Calculated properties

Ru4UY3 [I-43m] by DFT (PBE) -> net moment 0.00 μB per atom
Pd2CaP2 [I4/mmm] by r2SCAN meta-GGA -> net moment 0.00 μB per atom
ZrTi4C5 [R-3m] by r2SCAN meta-GGA -> net moment 0.00 μB per atom
Bi5PbIn4 [I-4] by r2SCAN meta-GGA -> net moment 0.00 μB per atom
CuCoZrSc [F-43m] by DFT (PBE) -> net moment 0.00 μB per atom
Be2PCl [Pna21] by r²SCAN+rVV10 -> net moment 0.00 μB per atom
YNb4Fe6Be2 [P6/mmm] by r2SCAN meta-GGA -> net moment 0.80 μB per atom
AlNbSe4Br4 [P-1] by r²SCAN+D4 -> net moment 0.00 μB per atom
Cs3NO4 [P-43m] by r2SCAN meta-GGA -> net moment 0.00 μB per atom
Cr2As [P4/nmm] by DFT (PBE) -> net moment 0.00 μB per atom
Lu2O2(SeO3) [Cc] by HSE06 hybrid DFT -> net moment 0.00 μB per atom
CeCs2Cl6 [Fm-3m] by r²SCAN+U -> net moment 0.00 μB per atom
FeCrYSi2 [I-4m2] by r2SCAN meta-GGA -> net moment 0.00 μB per atom
filled skutterudite Fe4YP12 by r2SCAN meta-GGA -> net moment 0.00 μB per atom
PtLa5Si4 [Cmcm] by r2SCAN meta-GGA -> net moment 0.04 μB per atom
Os2ScLu [Fm-3m] by r2SCAN meta-GGA -> net moment 0.00 μB per atom
IrMn4Cu3O12 [R-3] by r2SCAN meta-GGA -> net moment 0.00 μB per atom
VFeRb2O5 [P2_1] by HSE06 hybrid DFT -> net moment 0.00 μB per atom
U3PaSb5 [P6_3/mcm] by r²SCAN+rVV10 (remark: the magnetic order is undecided) -> net moment 0.37 μB per atom
Li6B7C5 [P-62m] by DFT (PBE) -> net moment 0.00 μB per atom
MnLiRbO3 [Cmcm] by r²SCAN+U -> net moment 0.00 μB per atom
Co7Si [Im-3m] by r2SCAN meta-GGA -> net moment 1.60 μB per atom
RuCrSr2O6 [P4/mmm] by r²SCAN+U -> net moment 0.00 μB per atom
Pb3F10 [C2/m] by r²SCAN+rVV10 -> net moment 0.00 μB per atom
PtRhAs [Pnma] by r2SCAN meta-GGA -> net moment 0.00 μB per atom
SnPbO3 [R3m] by r²SCANh -> net moment 0.00 μB per atom
CrTl2Cl5 [P4/mmm] by r²SCAN+U -> net moment 0.00 μB per atom
Ag9Lu11F42 [P-6] by HSE06 hybrid DFT -> net moment 0.00 μB per atom
V3Cr2OsSi2 [C2] by r2SCAN meta-GGA -> net moment 0.08 μB per atom
Ba3GeO [Pm-3m] by r²SCAN+rVV10 -> net moment 0.00 μB per atom
RbNaMn2O4 [P21] by r²SCAN+U+rVV10 -> net moment 0.00 μB per atom
MoGa2PtO6 [Cmmm] by r2SCAN meta-GGA -> net moment 0.00 μB per atom